Computed values

Formula  Space group  System  Method  Remark  Specific surface energy [J m-2]
scandium platinum silicide (ScPt$_2$Si)  Cmcm  (110) slab, slab thickness = 6.9 Å  r²SCAN  -  2.0
ordered GeS$_{0.2}$Se$_{0.6}$Te$_{0.2}$  R3m  (11$\bar{2}$0) slab, slab thickness = 7.9 Å  BLYP  doubtful: it includes the strain energy of another functional's geometry  0.0
Mg$_3$SSe$_2$  Cc  (010) slab, slab thickness = 12.4 Å  MACE-MPA-0 (machine-learned potential)  -  0.5
Ti6N2O  P-31m  (10-10) surface, 17.8 Å film  HSE06  doubtful: it includes the strain energy of another functional's geometry  2.8
BaPd2Sb2  P4/nmm  (100) surface, 9.4 Å film  r2SCAN+SOC  doubtful: it includes the strain energy of another functional's geometry  0.7
strontium nickel zinc fluoride (SrNi$_2$ZnF$_8$)  Cmmm  (010) slab, slab thickness = 10.5 Å  HSE06  -  0.4
magnesium silver chloride (MgAgCl$_3$)  P$\bar{3}$1m  (10$\bar{1}$0) slab, slab thickness = 11.4 Å  N12  doubtful: it includes the strain energy of another functional's geometry  0.1
NbNi$_2$Sn intermetallic  Fm$\bar{3}$m  (110) slab, slab thickness = 8.7 Å  GAM  doubtful: it includes the strain energy of another functional's geometry  1.8